First-principles data

Q: What does r2SCAN+rVV10 give for a-In-Sn-Ga-O (cation ratio In:Sn:Ga = 52:33:15) (remark: a learned potential made the glass)?
A: The density is 6.597 g/cm³, the Young's modulus is 114 GPa, the mean coordination of the cations is 5.60, the mean bond length is 2.095 Å and the formation energy is -1.81 eV/atom.

Q: What does r²SCAN give for amorphous aluminum yttrium lanthanum oxide (Y/(Al+Y+La) = 0.19, La/(Al+Y+La) = 0.17) (remark: a learned potential made the glass)?
A: The static dielectric constant is 13.0.

Task: estimate the r2SCAN+rVV10 result for a-Sn-In-O (cation ratio Sn:In = 77:23) (remark: a learned potential made the glass).
Answer: density 6.574 g/cm³, Young's modulus 121 GPa, mean coordination of the cations 5.87, mean bond length 2.092 Å and formation energy -1.74 eV/atom

Task: estimate the r2SCAN with HSE06's shift result for amorphous In79Sn21 oxide (remark: a learned potential made the glass).
Answer: refractive index at 633 nm 2.141

Q: What does r2SCAN+rVV10 give for a-C:H (31 at.% H, 2.816 g/cm3) (remark: a learned potential made the glass)?
A: The Young's modulus is 572 GPa, the mean coordination is 3.80, the mean bond length is 1.501 Å, the formation energy is 0.345 eV/atom and the pressure is 33 GPa.

Q: What does r2SCAN with HSE06's shift give for a-HfYTiOx (Hf:Y:Ti = 74:15:11) (remark: a learned potential made the glass)?
A: The calculated Tauc gap is 4.33 eV and the refractive index at 633 nm is 2.110.

Q: What does r2SCAN with HSE06's shift give for a-AlZrHfOx (Al:Zr:Hf = 39:37:24) (remark: a learned potential made the glass)?
A: The calculated Tauc gap is 5.39 eV and the refractive index at 633 nm is 2.012.

Task: estimate the r2SCAN with HSE06's shift result for a-Y-Hf-O-N (cation ratio Y:Hf = 60:40, N/(N+O) = 0.33) (remark: a learned potential made the glass).
Answer: calculated Tauc gap 3.57 eV and refractive index at 633 nm 2.258

Q: What does r2SCAN+rVV10 give for a-Ge–Te–Se (49 at.% Ge, 24 at.% Te and 27 at.% Se) (remark: a learned potential made the glass)?
A: The density is 5.172 g/cm³, the Young's modulus is 28.6 GPa, the mean coordination is 2.99, the mean bond length is 2.607 Å and the formation energy is -0.0314 eV/atom.

Task: estimate the r2SCAN+rVV10 result for a-Si-O-N (N/(N+O) = 0.3) (remark: a learned potential made the glass).
Answer: density 2.453 g/cm³, Young's modulus 110 GPa, mean coordination of the cations 3.98, mean bond length 1.663 Å and formation energy -2.28 eV/atom

Q: What does r2SCAN with HSE06's shift give for amorphous Al80B20 oxynitride with 20% N (remark: a learned potential made the glass)?
A: The calculated Tauc gap is 5.37 eV and the refractive index at 633 nm is 1.721.

Q: What does r2SCAN+rVV10 give for amorphous Hf56Ta36Sc8 oxide (remark: a learned potential made the glass)?
A: The density is 8.528 g/cm³, the Young's modulus is 129 GPa, the mean coordination of the cations is 6.15, the mean bond length is 2.066 Å and the formation energy is -3.45 eV/atom.

Q: What does HSE06 give for a-Ge–Sb–Se (15 at.% Ge, 22 at.% Sb and 63 at.% Se) (remark: a learned potential made the glass)?
A: The calculated gap without tail states is 2.22 eV.

Q: What does r2SCAN+rVV10 give for a-Hf-Si-O-N (cation ratio Hf:Si = 73:27, N/(N+O) = 0.48) (remark: a learned potential made the glass)?
A: The density is 8.311 g/cm³, the Young's modulus is 150 GPa, the mean coordination of the cations is 5.47, the mean bond length is 2.060 Å and the formation energy is -2.52 eV/atom.

Task: estimate the r2SCAN+rVV10 result for a-SiLiBOx (Si:Li:B = 59:30:11) (remark: a learned potential made the glass).
Answer: mean bond length 1.718 Å and formation energy -2.82 eV/atom

Q: What does r2SCAN+rVV10 give for a-TaNbLaOx (Ta:Nb:La = 67:17:16) (remark: a learned potential made the glass)?
A: The density is 6.927 g/cm³, the Young's modulus is 83.6 GPa, the mean coordination of the cations is 5.98, the mean bond length is 2.076 Å and the formation energy is -3.13 eV/atom.